Relaxed structures from a DFT study of Ti on Zn's site in MgZn3Se4 (P-43m)

They can include metastable forms and reference structures, such as a clean host or a free molecule. Learned potentials proposed many of the starting structures, and made any amorphous part.

A periodic cell (Mg6Se24TiZn17, charge +2), relaxed in r2SCAN:
48
Lattice="-5.7376 -5.7376 5.7376 -5.7376 5.7376 5.7376 -5.7376 0 -11.4751" pbc="T T T"
Se -7.206 1.51 -7.248
Zn -8.546 -2.792 -5.802
Mg -5.695 -0.001 -5.72
Zn -8.669 2.945 -5.676
Se -7.191 -1.468 -4.273
Se -10.016 1.467 -4.276
Se -10.015 -4.219 -4.219
Se -12.945 -1.506 -4.231
Ti -11.482 -2.857 -2.861
Zn -2.87 -0.025 -2.87
Zn -8.532 0.065 -2.94
Zn -11.475 2.876 -2.871
Zn -5.735 2.863 -2.839
Se -7.195 -4.252 -1.483
Se -10.007 -1.501 -1.506
Se -4.267 -1.471 -1.465
Se -12.936 1.471 -1.464
Se -7.212 1.467 -1.458
Se -10.018 4.255 -1.458
Mg -11.492 0.025 0.028
Mg -5.731 -0.002 -0.01
Mg -0.043 0.002 -0.016
Zn -8.604 2.86 0.016
Zn -8.544 -2.948 0.072
Se -10.016 -4.264 1.493
Se -12.933 -1.465 1.477
Se -7.204 -1.459 1.458
Se -9.993 1.453 1.467
Se -4.282 1.482 1.484
Se -7.212 4.266 1.465
Zn -5.74 -2.877 2.837
Zn -2.924 -0.07 2.776
Zn -8.608 -0.02 2.868
Zn -11.434 2.864 2.863
Zn -5.783 2.862 2.874
Zn -14.286 -0.066 2.961
Se -7.199 -4.266 4.243
Se -10.013 -1.458 4.28
Se -4.283 -1.466 4.261
Se -7.222 1.451 4.271
Se -4.291 4.272 4.273
Zn -8.676 -2.957 5.66
Mg -11.486 -0.002 5.748
Mg -5.726 0.022 5.711
Zn -8.61 2.859 5.721
Se -10.001 1.466 7.195
Se -7.195 4.253 7.194
Zn -8.68 0.062 8.677

A periodic cell (Mg6Se24TiZn17, net moment 2 μB), relaxed in r2SCAN with forces of up to 0.11 eV/Å left:
48
Lattice="-5.7376 -5.7376 5.7376 -5.7376 5.7376 5.7376 -5.7376 0 -11.4751" pbc="T T T"
Se -7.286 1.398 -7.147
Zn -8.577 -2.868 -5.753
Mg -5.732 -0.016 -5.725
Zn -8.641 2.871 -5.722
Se -9.931 -4.338 -4.326
Se -7.197 -1.477 -4.26
Se -10.015 1.464 -4.259
Ti -11.477 -2.86 -2.868
Zn -8.565 0.028 -2.874
Zn -2.87 -0.006 -2.869
Zn -11.477 2.865 -2.869
Se -7.202 -4.272 -1.465
Se -4.269 -1.467 -1.466
Se -12.938 1.464 -1.478
Se -7.187 1.488 -1.467
Se -10.002 4.265 -1.474
Se -9.921 -1.401 -1.404
Zn -8.572 -2.872 0.03
Mg -11.466 0.024 0.016
Mg -5.74 0 -0.002
Zn -8.605 2.868 -0.002
Se -9.998 -4.272 1.466
Se -12.927 -1.486 1.45
Se -7.193 -1.46 1.487
Se -1.476 -1.473 1.475
Se -9.997 1.482 1.48
Se -4.275 1.466 1.464
Se -7.209 4.27 1.468
Zn -11.466 -2.873 2.854
Zn -5.747 -2.872 2.882
Zn -14.303 -0.037 2.867
Zn -8.607 -0.004 2.869
Zn -2.912 -0.038 2.871
Zn -11.472 2.863 2.879
Zn -5.742 2.863 2.858
Se -7.216 -4.272 4.269
Se -10.024 -1.459 4.252
Se -4.289 -1.485 4.289
Se -7.218 1.482 4.258
Se -4.283 4.263 4.26
Zn -8.643 -2.872 5.704
Mg -11.477 0 5.741
Mg -5.751 0.023 5.723
Zn -8.61 2.867 5.739
Mg -5.747 5.723 5.726
Se -7.296 -1.403 7.141
Se -10.027 1.488 7.205
Zn -8.649 0.027 8.61

A periodic cell (Mg6Se24TiZn17, charge -2, net moment 2 μB), relaxed in r2SCAN with forces of up to 0.12 eV/Å left:
48
Lattice="-5.7376 -5.7376 5.7376 -5.7376 5.7376 5.7376 -5.7376 0 -11.4751" pbc="T T T"
Se -7.34 1.439 -7.125
Mg -5.777 0.024 -5.758
Mg -11.458 -5.67 -5.733
Zn -8.65 -2.744 -5.689
Zn -8.757 2.83 -5.671
Se -10.025 -4.194 -4.231
Se -7.197 -1.394 -4.217
Se -10.123 1.436 -4.172
Zn -2.872 -0.02 -2.917
Zn -8.567 0.073 -2.825
Zn -11.563 2.941 -2.818
Ti -11.596 -2.589 -2.737
Zn -13.455 -0.872 -2.068
Se -4.289 -1.45 -1.505
Se -7.185 1.547 -1.451
Se -10.013 4.332 -1.48
Se -13.02 1.677 -1.401
Se -9.752 -1.398 -1.322
Mg -11.642 -0.128 -0.227
Mg -5.758 0.004 -0.02
Zn -8.674 2.885 -0.003
Zn -8.481 -2.896 0.067
Se -1.491 -1.411 1.428
Se -10.106 1.426 1.369
Se -4.296 1.473 1.432
Se -7.216 4.28 1.408
Se -10.016 -4.252 1.452
Se -13.029 -1.473 1.492
Se -7.173 -1.431 1.515
Zn -5.664 -2.88 2.817
Zn -11.506 -2.811 2.821
Zn -8.663 0.047 2.814
Zn -11.471 2.858 2.831
Zn -5.762 2.883 2.844
Zn -2.896 -0.012 2.872
Zn -14.34 0.063 2.863
Se -7.203 -4.299 4.179
Se -10.045 -1.444 4.198
Se -7.285 1.531 4.212
Se -4.335 -1.396 4.281
Se -12.88 1.455 4.283
Se -4.367 4.236 4.307
Zn -8.655 -2.929 5.59
Mg -5.843 0.064 5.702
Mg -11.375 0.051 5.79
Zn -8.695 2.866 5.775
Se -7.369 -1.447 6.921
Se -9.942 1.464 7.265

A periodic cell (Mg6Se24TiZn17, charge -4, net moment 2 μB), relaxed in r2SCAN with forces of up to 0.15 eV/Å left:
48
Lattice="-5.7376 -5.7376 5.7376 -5.7376 5.7376 5.7376 -5.7376 0 -11.4751" pbc="T T T"
Se -7.276 -1.413 -9.921
Se -7.307 1.418 -7.161
Se -9.945 -1.493 -7.011
Zn -8.383 -2.953 -5.753
Zn -8.605 3.084 -5.842
Mg -5.72 0.042 -5.674
Mg -11.265 -0.085 -5.257
Se -9.864 -4.444 -4.417
Se -9.915 1.827 -4.369
Se -7.044 -1.577 -4.303
Ti -11.653 -3.011 -3.186
Zn -2.947 -0.055 -2.855
Zn -11.431 2.906 -2.892
Se -10.355 -0.982 -2.753
Zn -8.033 -1.161 -1.826
Se -7.234 -4.271 -1.501
Se -12.802 1.377 -1.512
Se -7.176 1.653 -1.54
Se -10.013 4.345 -1.46
Se -4.243 -1.564 -1.442
Mg -10.988 -0.34 -0.305
Mg -6.099 -0.232 -0.187
Zn -8.535 2.933 -0.048
Zn -9.051 -2.01 0.305
Se -12.806 -1.352 1.272
Se -4.468 1.321 1.382
Se -9.867 1.428 1.398
Se -9.933 -4.267 1.488
Se -7.184 4.29 1.52
Se -7.063 -1.451 1.837
Zn -11.49 -2.821 2.736
Zn -14.193 -0.097 2.847
Zn -11.4 2.707 2.815
Zn -3.028 0.021 2.916
Zn -5.77 2.787 2.871
Zn -8.507 0.094 2.984
Zn -5.695 -2.894 3.131
Se -10.085 -1.384 4.197
Se -7.279 -4.344 4.359
Se -7.071 1.437 4.472
Zn -8.9 -2.952 5.631
Mg -11.542 0.047 5.714
Mg -5.752 5.646 5.748
Zn -8.561 2.873 5.781
Se -7.561 -1.486 6.991
Se -10.068 1.541 7.239
Zn -8.599 0.09 8.543
Se -10.051 -1.392 9.857

A periodic cell (Mg6Se24TiZn17, charge -3, net moment 3 μB), relaxed in r2SCAN:
48
Lattice="-5.7376 -5.7376 5.7376 -5.7376 5.7376 5.7376 -5.7376 0 -11.4751" pbc="T T T"
Se -7.319 1.444 -7.172
Mg -5.775 0.052 -5.79
Mg -11.457 -5.656 -5.706
Zn -8.656 -2.763 -5.65
Zn -8.736 2.798 -5.712
Se -10.061 -4.166 -4.199
Se -7.182 -1.376 -4.223
Se -10.129 1.429 -4.182
Zn -2.873 -0.032 -2.925
Zn -8.572 0.068 -2.823
Zn -11.561 2.945 -2.821
Ti -11.555 -2.52 -2.685
Zn -13.464 -0.868 -2.066
Se -4.297 -1.454 -1.501
Se -7.177 1.547 -1.458
Se -10.007 4.338 -1.492
Se -13.012 1.706 -1.384
Se -9.707 -1.393 -1.278
Mg -11.659 -0.157 -0.259
Mg -5.77 -0.001 -0.012
Zn -8.681 2.88 -0.019
Zn -8.426 -2.886 0.079
Se -9.996 -4.259 1.438
Se -1.509 -1.402 1.441
Se -10.119 1.429 1.358
Se -4.297 1.472 1.413
Se -7.214 4.265 1.405
Se -13.04 -1.499 1.471
Se -7.145 -1.42 1.565
Zn -5.657 -2.894 2.848
Zn -11.505 -2.82 2.791
Zn -14.345 0.073 2.815
Zn -8.662 0.068 2.81
Zn -11.481 2.856 2.826
Zn -5.749 2.871 2.841
Zn -2.927 0 2.904
Se -7.208 -4.324 4.179
Se -10.066 -1.429 4.162
Se -7.283 1.538 4.223
Se -4.343 -1.418 4.316
Se -12.88 1.443 4.271
Se -4.383 4.237 4.314
Zn -8.659 -2.906 5.562
Mg -5.871 0.034 5.723
Mg -11.38 0.045 5.779
Zn -8.688 2.872 5.781
Se -7.384 -1.482 6.937
Se -9.95 1.462 7.259

A periodic cell (Mg6Se24TiZn17, charge -1, net moment 1 μB), relaxed in r2SCAN with forces of up to 0.12 eV/Å left:
48
Lattice="-5.7376 -5.7376 5.7376 -5.7376 5.7376 5.7376 -5.7376 0 -11.4751" pbc="T T T"
Se -7.321 1.458 -7.146
Mg -5.759 0.019 -5.755
Mg -11.453 -5.662 -5.722
Zn -8.675 -2.778 -5.675
Zn -8.757 2.836 -5.664
Se -10.064 -4.173 -4.184
Se -7.213 -1.405 -4.235
Se -10.117 1.44 -4.175
Zn -2.869 -0.026 -2.914
Zn -8.574 0.067 -2.848
Zn -11.56 2.937 -2.824
Ti -11.685 -2.523 -2.732
Zn -13.494 -0.78 -2.067
Se -4.287 -1.451 -1.504
Se -7.2 1.527 -1.459
Se -10.016 4.318 -1.483
Se -9.824 -1.438 -1.358
Se -13.016 1.644 -1.396
Mg -11.59 -0.053 -0.147
Mg -5.757 0 -0.023
Zn -8.657 2.889 -0.003
Zn -8.497 -2.925 0.059
Se -1.485 -1.419 1.429
Se -10.073 1.444 1.398
Se -4.295 1.477 1.436
Se -7.208 4.282 1.412
Se -10.021 -4.255 1.461
Se -13.015 -1.466 1.472
Se -7.191 -1.441 1.492
Zn -5.663 -2.882 2.792
Zn -11.505 -2.817 2.836
Zn -8.651 0.032 2.83
Zn -2.903 -0.022 2.838
Zn -11.472 2.868 2.836
Zn -5.761 2.892 2.847
Zn -14.349 0.055 2.859
Se -7.187 -4.3 4.174
Se -10.037 -1.45 4.223
Se -7.274 1.529 4.219
Se -4.317 -1.408 4.273
Se -12.891 1.455 4.267
Se -4.342 4.25 4.312
Zn -8.665 -2.971 5.573
Mg -5.802 0.084 5.679
Mg -11.385 0.062 5.79
Zn -8.7 2.862 5.772
Se -7.309 -1.491 6.926
Se -9.928 1.45 7.266

A periodic cell (Mg6Se24TiZn17, charge -1, net moment 3 μB), relaxed in r2SCAN:
48
Lattice="-5.7376 -5.7376 5.7376 -5.7376 5.7376 5.7376 -5.7376 0 -11.4751" pbc="T T T"
Mg -5.754 0.02 -11.433
Se -7.226 -1.475 -9.981
Se -7.279 1.42 -7.198
Se -10.017 -1.527 -7.141
Mg -5.735 0.021 -5.784
Zn -8.66 2.816 -5.769
Zn -8.566 -2.933 -5.713
Se -9.949 -4.323 -4.284
Se -7.17 -1.465 -4.282
Se -10.032 1.439 -4.261
Zn -5.741 -2.871 -2.862
Zn -8.552 0.017 -2.878
Zn -2.87 -0.007 -2.867
Zn -11.475 2.86 -2.869
Ti -11.448 -2.751 -2.837
Se -7.191 -4.277 -1.466
Se -4.274 -1.469 -1.463
Se -12.926 1.437 -1.487
Se -7.169 1.492 -1.48
Se -9.989 4.27 -1.494
Se -9.851 -1.378 -1.358
Zn -8.528 -2.864 0.042
Mg -11.452 0.009 0.015
Mg -5.75 -0.004 0.008
Zn -8.602 2.872 -0.024
Se -9.982 -4.284 1.449
Se -12.943 -1.513 1.398
Se -7.171 -1.456 1.531
Se -9.997 1.499 1.469
Se -4.286 1.459 1.469
Se -7.209 4.267 1.465
Zn -11.474 -2.87 2.806
Zn -14.287 -0.027 2.816
Zn -5.748 -2.882 2.93
Zn -8.607 0.025 2.87
Zn -2.93 -0.037 2.918
Zn -5.735 2.864 2.863
Se -10.054 -1.446 4.201
Se -7.244 -4.281 4.292
Se -7.214 1.495 4.272
Se -4.31 4.279 4.276
Zn -8.693 -2.849 5.7
Mg -11.47 -0.005 5.735
Mg -5.768 -0.012 5.73
Zn -8.613 2.87 5.757
Se -7.332 -1.42 7.119
Se -10.043 1.488 7.214
Zn -8.65 0.002 8.592

A periodic cell (Mg6Se24TiZn17, charge +1, net moment 1 μB), relaxed in r2SCAN with forces of up to 0.11 eV/Å left:
48
Lattice="-5.7376 -5.7376 5.7376 -5.7376 5.7376 5.7376 -5.7376 0 -11.4751" pbc="T T T"
Se -7.267 1.464 -7.206
Zn -8.558 -2.833 -5.782
Mg -5.714 0.001 -5.737
Zn -8.658 2.904 -5.693
Se -9.952 -4.269 -4.266
Se -7.192 -1.464 -4.279
Se -10.021 1.461 -4.266
Ti -11.478 -2.858 -2.865
Zn -8.553 0.04 -2.91
Zn -2.87 -0.005 -2.869
Zn -11.477 2.871 -2.868
Zn -5.731 2.861 -2.863
Se -7.185 -4.269 -1.474
Se -9.945 -1.466 -1.465
Se -4.264 -1.469 -1.472
Se -12.934 1.461 -1.471
Se -7.206 1.476 -1.469
Se -10.005 4.265 -1.474
Zn -8.542 -2.912 0.045
Mg -11.474 0.012 0.013
Mg -5.741 -0.008 -0.012
Mg -0.026 0.003 0.001
Zn -8.607 2.865 0.005
Se -10.003 -4.264 1.468
Se -12.931 -1.478 1.462
Se -7.201 -1.46 1.476
Se -1.473 -1.473 1.474
Se -10 1.465 1.466
Se -4.291 1.468 1.473
Se -7.216 4.268 1.472
Zn -2.929 -0.048 2.829
Zn -5.746 -2.876 2.862
Zn -14.287 -0.045 2.908
Zn -8.607 -0.002 2.869
Zn -11.455 2.868 2.864
Zn -5.758 2.87 2.871
Se -7.211 -4.262 4.27
Se -10.016 -1.46 4.261
Se -4.286 -1.479 4.278
Se -7.214 1.466 4.271
Se -4.287 4.274 4.281
Zn -8.673 -2.912 5.691
Mg -5.743 0.011 5.725
Zn -8.608 2.866 5.73
Mg -11.475 -0.008 5.751
Se -7.27 -1.468 7.203
Se -10.009 1.477 7.205
Zn -8.662 0.04 8.646

A periodic cell (Mg12Se48TiZn35, charge +2), relaxed in r2SCAN:
96
Lattice="5.7376 11.4751 5.7376 5.7376 5.7376 -11.4751 -5.7376 11.4751 -5.7376" pbc="T T T"
Se 1.465 18.725 -15.706
Zn 2.934 17.136 -14.254
Se 4.264 12.944 -12.944
Se 1.456 15.724 -12.934
Se 4.271 24.419 -12.933
Zn 2.887 14.346 -11.457
Mg 0.034 17.181 -11.435
Zn 2.941 20.008 -11.393
Se 4.282 9.969 -9.966
Se 1.465 12.942 -10.009
Se 7.197 12.969 -10.005
Se -1.477 15.745 -10.007
Se 4.274 15.757 -10.006
Se 1.458 18.684 -9.991
Se 4.269 21.496 -10.008
Ti 5.736 8.603 -8.604
Zn -0.001 14.355 -8.595
Zn 5.744 14.385 -8.594
Zn 2.882 17.212 -8.595
Zn 0.008 20.09 -8.568
Zn 5.731 20.071 -8.608
Zn 2.858 22.945 -8.601
Zn 5.732 25.786 -8.605
Zn 2.805 11.555 -8.523
Se 4.274 7.243 -7.242
Se 1.453 10.006 -7.212
Se 7.195 9.971 -7.247
Se -1.481 12.941 -7.208
Se 4.28 12.967 -7.201
Se 1.471 15.747 -7.208
Se 7.213 15.763 -7.198
Se 4.265 18.692 -7.204
Se 1.472 21.488 -7.196
Se 7.204 21.492 -7.207
Se 4.265 24.411 -7.207
Zn 8.59 14.341 -5.75
Zn -2.803 14.438 -5.82
Mg 11.438 17.187 -5.769
Zn 8.529 20.002 -5.821
Zn 2.802 8.694 -5.661
Mg -0.007 11.488 -5.726
Mg 5.7 11.511 -5.703
Zn 2.863 14.365 -5.723
Mg 0.016 17.223 -5.739
Mg 5.721 17.217 -5.743
Zn 2.859 20.078 -5.732
Mg 5.726 22.945 -5.734
Zn 2.871 25.806 -5.741
Se 1.465 7.208 -4.275
Se -1.478 10.006 -4.273
Se 4.281 10.011 -4.251
Se 1.477 12.942 -4.272
Se 7.212 12.942 -4.275
Se -1.457 15.742 -4.26
Se 10.017 15.727 -4.275
Se 4.273 15.75 -4.265
Se 1.466 18.686 -4.261
Se 7.192 18.695 -4.262
Se 4.257 21.488 -4.268
Zn 8.535 17.131 -2.959
Zn 2.888 5.763 -2.868
Zn 0.006 8.622 -2.858
Zn 2.878 11.498 -2.85
Zn 0.042 14.348 -2.865
Zn 5.731 14.342 -2.877
Zn 2.863 17.213 -2.874
Zn -0.003 20.086 -2.877
Zn 5.691 20.085 -2.868
Zn 2.85 22.949 -2.88
Se 1.457 4.283 -1.493
Se 4.27 7.213 -1.456
Se 1.476 10.016 -1.473
Se -1.456 12.952 -1.472
Se 4.283 12.951 -1.465
Se 1.479 15.747 -1.467
Se 7.212 15.745 -1.468
Se 4.259 18.682 -1.466
Se 1.465 21.488 -1.462
Mg 0.038 5.78 -0.03
Zn 2.88 8.631 -0.001
Mg 0.021 11.477 0.009
Mg 5.739 11.477 0.003
Zn 2.873 14.339 -0.008
Mg 0.013 17.207 -0.004
Mg 5.731 17.216 -0.012
Zn 2.854 20.07 -0.005
Se 4.273 10.012 1.473
Se 1.472 12.956 1.47
Se 7.204 12.952 1.466
Se 4.269 15.75 1.456
Se 1.469 18.676 1.47
Zn 2.937 5.824 2.793
Zn 5.73 14.349 2.835
Zn 2.862 11.473 2.85
Zn 2.875 17.205 2.854
Se 4.277 12.946 4.255

A periodic cell (Mg12Se48TiZn35, net moment 2 μB), relaxed in r2SCAN:
96
Lattice="5.7376 11.4751 5.7376 5.7376 5.7376 -11.4751 -5.7376 11.4751 -5.7376" pbc="T T T"
Zn -0.006 14.351 -14.346
Se 4.259 12.951 -12.948
Se 1.466 15.755 -12.949
Zn 2.858 14.348 -11.482
Mg -0.004 17.194 -11.453
Zn 2.906 20.093 -11.443
Se 4.209 10.064 -10.053
Se 1.454 12.96 -10.017
Se -1.482 15.737 -9.994
Se 4.268 15.739 -10.012
Se 1.474 18.684 -10.013
Se 4.289 21.496 -9.987
Ti 5.746 8.603 -8.601
Zn 2.835 11.497 -8.608
Zn -0.004 14.344 -8.61
Zn 5.731 14.335 -8.609
Zn 2.867 17.206 -8.615
Zn 5.735 20.073 -8.604
Zn 8.602 22.945 -8.607
Zn 2.869 22.955 -8.605
Se 1.464 10.004 -7.209
Se -1.452 12.935 -7.221
Se 4.268 12.935 -7.206
Se 1.47 15.74 -7.212
Se 7.203 15.739 -7.211
Se 4.27 18.671 -7.21
Se 10.005 18.682 -7.198
Se 1.47 21.478 -7.213
Se 7.192 21.485 -7.217
Se 4.269 24.427 -7.204
Se 4.204 7.152 -7.146
Se 7.28 10.069 -7.149
Zn -2.84 14.336 -5.762
Zn 8.582 20.089 -5.753
Zn 2.834 8.6 -5.716
Mg 0.004 11.474 -5.738
Mg 5.744 11.493 -5.716
Zn 2.868 14.338 -5.741
Zn 8.605 14.353 -5.735
Mg 0.007 17.211 -5.742
Mg 5.737 17.206 -5.736
Zn 2.873 20.076 -5.747
Mg 5.733 22.951 -5.74
Se -1.452 9.992 -4.28
Se 4.266 10.002 -4.275
Se -4.2 12.887 -4.325
Se 1.469 12.942 -4.27
Se 7.21 12.96 -4.257
Se -1.465 15.747 -4.273
Se 4.266 15.738 -4.268
Se 10.002 15.757 -4.264
Se 1.473 18.681 -4.276
Se 7.205 18.68 -4.27
Se 4.27 21.477 -4.274
Se 1.454 7.195 -4.25
Zn 2.859 5.728 -2.859
Zn -0.004 8.601 -2.868
Zn 5.737 8.601 -2.876
Zn -2.836 11.451 -2.875
Zn 2.863 11.465 -2.872
Zn -0.003 14.341 -2.874
Zn 5.722 14.337 -2.859
Zn -2.826 17.243 -2.859
Zn 2.863 17.206 -2.872
Zn 8.574 17.19 -2.856
Zn 0.011 20.084 -2.879
Zn 5.734 20.075 -2.871
Zn 2.871 22.947 -2.876
Se 1.464 4.261 -1.46
Se 4.27 7.202 -1.471
Se 1.466 10 -1.47
Se -1.464 12.943 -1.463
Se 4.26 12.933 -1.467
Se 1.465 15.742 -1.472
Se 7.185 15.728 -1.456
Se -1.444 18.706 -1.456
Se 4.269 18.674 -1.472
Se 1.481 21.475 -1.482
Mg -0.002 5.757 -0.014
Zn 2.868 8.601 -0.005
Mg 0.007 11.473 0.004
Mg 5.74 11.471 -0.002
Zn 2.864 14.341 -0.005
Zn 8.6 14.338 0.005
Mg 0.011 17.217 0.003
Mg 5.731 17.21 0.007
Zn 2.872 20.076 -0.008
Mg 0.006 22.931 -0.018
Se 1.475 7.202 1.472
Se 4.27 10.003 1.466
Se 1.472 12.942 1.473
Se 7.201 12.941 1.473
Se 4.263 15.739 1.471
Se 1.472 18.691 1.472
Zn 2.874 11.47 2.872
Zn 5.733 14.341 2.869

A periodic cell (Mg12Se48TiZn35, charge +1, net moment 1 μB), relaxed in r2SCAN:
96
Lattice="5.7376 11.4751 5.7376 5.7376 5.7376 -11.4751 -5.7376 11.4751 -5.7376" pbc="T T T"
Se 4.263 12.938 -12.937
Se 1.46 15.745 -12.941
Zn 2.868 14.345 -11.472
Mg 0.008 17.199 -11.454
Zn 2.923 20.044 -11.418
Se 4.221 10 -9.994
Se 1.459 12.951 -10.009
Se -1.48 15.748 -10.009
Se 4.269 15.744 -10.014
Se 1.467 18.68 -10.001
Se 4.282 21.487 -9.998
Se 7.205 24.418 -10.005
Ti 5.743 8.605 -8.596
Zn 2.819 11.529 -8.56
Zn -0.004 14.355 -8.608
Zn 5.734 14.355 -8.613
Zn 2.873 17.199 -8.608
Zn 0 20.076 -8.59
Zn 5.734 20.062 -8.605
Zn 2.862 22.943 -8.607
Zn 5.731 25.805 -8.606
Se 4.212 7.213 -7.206
Se 1.451 10.011 -7.201
Se 7.264 10.009 -7.21
Se -1.468 12.947 -7.213
Se 4.278 12.951 -7.204
Se 1.472 15.739 -7.21
Se 7.202 15.747 -7.212
Se 4.263 18.675 -7.211
Se 1.468 21.478 -7.208
Se 7.197 21.484 -7.212
Se 4.263 24.414 -7.206
Zn 8.595 14.347 -5.752
Zn -2.812 14.401 -5.78
Zn 8.555 20.038 -5.785
Zn 2.815 8.653 -5.678
Mg -0.007 11.488 -5.73
Mg 5.725 11.489 -5.722
Zn 2.866 14.345 -5.735
Mg 0.019 17.22 -5.747
Mg 5.724 17.204 -5.747
Zn 2.865 20.073 -5.744
Mg 5.729 22.947 -5.735
Se 1.456 7.201 -4.261
Se -1.462 9.998 -4.275
Se 4.276 10.009 -4.259
Se 1.473 12.944 -4.269
Se 7.209 12.943 -4.275
Se -4.205 12.952 -4.256
Se 4.266 15.74 -4.271
Se 10.009 15.742 -4.276
Se -1.439 15.753 -4.267
Se 1.47 18.684 -4.269
Se 7.183 18.681 -4.272
Se 4.258 21.48 -4.272
Zn 2.868 5.742 -2.865
Zn -0.003 8.606 -2.859
Zn 2.863 11.478 -2.863
Zn 0.028 14.345 -2.862
Zn 5.725 14.337 -2.875
Zn 2.863 17.207 -2.877
Zn 8.553 17.164 -2.912
Zn -2.805 17.269 -2.91
Zn 0.007 20.09 -2.878
Zn 5.711 20.084 -2.866
Zn 2.861 22.952 -2.877
Zn -2.802 11.427 -2.815
Se 1.46 4.274 -1.471
Se 4.269 7.2 -1.466
Se 1.472 10.002 -1.474
Se -1.442 12.944 -1.454
Se 4.271 12.937 -1.471
Se 1.479 15.742 -1.467
Se 7.195 15.736 -1.467
Se -1.451 18.694 -1.462
Se 4.263 18.676 -1.471
Se 1.474 21.488 -1.465
Mg 0.012 5.756 -0.009
Zn 2.875 8.61 -0.011
Mg 0.021 11.463 0.009
Mg 5.736 11.468 -0.003
Zn 2.871 14.332 -0.008
Zn 8.601 14.335 -0.001
Mg 0.012 17.208 -0.002
Mg 5.728 17.21 -0.001
Zn 2.866 20.071 -0.005
Se 1.471 7.213 1.466
Se 4.27 10.002 1.465
Se 1.473 12.943 1.469
Se 7.199 12.942 1.464
Se 4.265 15.738 1.464
Zn 2.867 11.464 2.857
Zn 5.734 14.343 2.854
Zn 2.869 17.205 2.863
Se 4.272 12.938 4.264
Mg 5.731 11.467 5.726

A periodic cell (Mg6Se24TiZn17, charge +2), relaxed in HSE06 with forces of up to 0.16 eV/Å left:
48
Lattice="-5.7376 -5.7376 5.7376 -5.7376 5.7376 5.7376 -5.7376 0 -11.4751" pbc="T T T"
Se -7.18 1.516 -7.251
Zn -8.546 -2.786 -5.799
Mg -5.685 -0.007 -5.719
Zn -8.67 2.952 -5.677
Se -7.186 -1.459 -4.281
Se -10.013 1.464 -4.28
Se -12.934 4.256 -4.276
Se -10.041 -4.215 -4.218
Se -12.918 -1.515 -4.218
Ti -11.479 -2.86 -2.865
Zn -2.87 -0.022 -2.869
Zn -8.533 0.063 -2.94
Zn -11.475 2.874 -2.87
Zn -5.735 2.866 -2.838
Se -7.185 -4.26 -1.475
Se -10.037 -1.512 -1.517
Se -4.268 -1.466 -1.464
Se -12.939 1.466 -1.458
Se -7.214 1.463 -1.457
Se -10.017 4.256 -1.462
Mg -11.5 0.022 0.032
Mg -5.737 -0.009 -0.011
Mg -0.053 -0.005 -0.016
Zn -8.605 2.861 0.017
Zn -8.542 -2.952 0.071
Se -10.019 -4.265 1.486
Se -12.94 -1.461 1.479
Se -7.209 -1.46 1.455
Se -10.002 1.448 1.459
Se -4.292 1.476 1.474
Se -7.211 4.27 1.464
Zn -5.741 -2.872 2.836
Zn -2.928 -0.063 2.772
Zn -8.607 -0.014 2.869
Zn -11.433 2.867 2.863
Zn -5.782 2.866 2.874
Zn -14.288 -0.06 2.965
Se -7.195 -4.265 4.251
Se -10.008 -1.458 4.282
Se -4.276 -1.463 4.261
Se -7.211 1.447 4.279
Se -4.294 4.279 4.28
Zn -8.677 -2.955 5.662
Mg -5.717 0.019 5.708
Zn -8.609 2.862 5.718
Mg -11.48 -0.008 5.75
Se -10 1.463 7.194
Zn -8.681 0.063 8.677

A periodic cell (Mg6Se24TiZn17, charge +1, net moment 1 μB), relaxed in HSE06 with forces of up to 0.11 eV/Å left:
48
Lattice="-5.7376 -5.7376 5.7376 -5.7376 5.7376 5.7376 -5.7376 0 -11.4751" pbc="T T T"
Se -7.247 1.472 -7.213
Zn -8.563 -2.834 -5.774
Mg -5.713 0.002 -5.739
Zn -8.655 2.905 -5.702
Se -9.972 -4.261 -4.257
Se -7.185 -1.458 -4.283
Se -10.025 1.459 -4.272
Ti -11.48 -2.865 -2.865
Zn -8.557 0.041 -2.908
Zn -2.87 -0.016 -2.869
Zn -11.476 2.875 -2.869
Se -7.184 -4.268 -1.47
Se -9.964 -1.476 -1.48
Se -4.274 -1.465 -1.462
Se -12.928 1.46 -1.465
Se -7.198 1.474 -1.467
Se -10.012 4.269 -1.467
Zn -8.557 -2.912 0.043
Mg -11.471 0.005 0.01
Mg -5.742 -0.005 -0.008
Mg -0.026 0.004 0.004
Zn -8.604 2.869 0.004
Se -10.008 -4.275 1.469
Se -12.932 -1.471 1.459
Se -7.199 -1.462 1.468
Se -10.002 1.459 1.458
Se -4.293 1.469 1.469
Se -7.203 4.272 1.463
Zn -2.917 -0.04 2.826
Zn -11.466 -2.872 2.872
Zn -5.747 -2.873 2.865
Zn -14.299 -0.04 2.91
Zn -8.608 -0.005 2.868
Zn -11.451 2.869 2.863
Zn -5.763 2.868 2.874
Se -7.206 -4.277 4.267
Se -10.016 -1.461 4.271
Se -4.284 -1.47 4.28
Se -7.213 1.457 4.279
Se -4.295 4.281 4.282
Zn -8.657 -2.913 5.693
Mg -11.475 -0.005 5.747
Mg -5.745 0.005 5.729
Zn -8.61 2.869 5.732
Se -7.252 -1.476 7.218
Se -10.017 1.474 7.203
Se -7.204 4.269 7.204
Zn -8.658 0.041 8.645
